Simulation summary

According to r²SCAN, La5ScTl2 (space group P4/mmm, #123) has a volume of 31.1 Å3/atom.

At the r²SCAN level, CoSc7Cl12 (space group R-3) shows a volume of 23.4 Å3/atom.